SnAlPd<sub>4</sub>Mn<sub>2</sub> (R-3m, #166) | DFT-r2SCAN | energy of formation -0.62 eV/atom
NaK<sub>2</sub>H<sub>3</sub> (P-3m1, #164) | DFT-r2SCAN | energy of formation -0.26 eV/atom
ZrTaNb2Co2 (Fmm2) | DFT-r2SCAN | energy of formation -0.09 eV/atom
NbThN<sub>3</sub> (Cmcm, #63) | DFT-r2SCAN | energy of formation -1.55 eV/atom
MnLa<sub>6</sub>Te<sub>2</sub> (P-62m, #189) | r2SCAN+rVV10 | energy of formation -0.79 eV/atom
PdCoCuS<sub>4</sub> (Imma, #74) | DFT-r2SCAN | energy of formation -0.44 eV/atom
Al<sub>3</sub>Ta<sub>4</sub>Sc<sub>2</sub>C<sub>3</sub> (C2/c, #15) | DFT-r2SCAN | energy of formation -0.67 eV/atom
ScCoBC (P4/nmm) | DFT-r2SCAN | energy of formation -0.49 eV/atom
barium manganite (P-6m2, #187) | r2SCAN+U | energy of formation -2.54 eV/atom
HgAg<sub>2</sub>OCl<sub>2</sub> (Cmc2<sub>1</sub>, #36) | DFT-r2SCAN | energy of formation -0.53 eV/atom
YbSrH<sub>2</sub>Cl<sub>2</sub> (P4mm, #99) | DFT-r2SCAN | energy of formation -1.74 eV/atom
Ta<sub>4</sub>NiS<sub>8</sub> (P-3m1, #164) | r2SCAN+rVV10 | energy of formation -1.13 eV/atom
Zn<sub>5</sub>TiSc<sub>4</sub> (P4/mmm, #123) | DFT-r2SCAN | energy of formation -0.36 eV/atom
AuCuCs<sub>2</sub>Br<sub>2</sub>Cl<sub>4</sub> (I4/mmm, #139) | r2SCAN+rVV10 | energy of formation -1.27 eV/atom
Al<sub>2</sub>GaCo<sub>3</sub> (P4/mmm, #123) | DFT-r2SCAN | energy of formation -0.42 eV/atom
SnZnZr<sub>4</sub>C<sub>2</sub> (P-6m2, #187) | DFT-r2SCAN | energy of formation -0.74 eV/atom
LaAg(SeO4)2 (P-3m1) | DFT-r2SCAN | energy of formation -1.33 eV/atom
Na2PmSmS4 (P2/m) | DFT-r2SCAN | energy of formation -2.10 eV/atom
YSeO<sub>4</sub>Cl (C2/m, #12) | DFT-r2SCAN | energy of formation -1.91 eV/atom
Sn<sub>4</sub>AuIr<sub>2</sub> (R-3m, #166) | DFT-r2SCAN | energy of formation -0.25 eV/atom
CeSr<sub>2</sub>Rb<sub>3</sub>O<sub>6</sub> (C2/m, #12) | DFT-r2SCAN | energy of formation -2.41 eV/atom
NaRb<sub>2</sub>PBr<sub>6</sub> (Fm-3m, #225) | r2SCAN+rVV10 | energy of formation -1.27 eV/atom
MnGaAlO4 (Cmcm) | r2SCAN+U | energy of formation -2.49 eV/atom
YMnCrO6 (P-31c) | r2SCAN+U | energy of formation -2.41 eV/atom